DFT results

Within r2SCAN, cobalt aluminum nitride (CoAl32N31) (space group #215) is found to have a bulk modulus B of 202 GPa.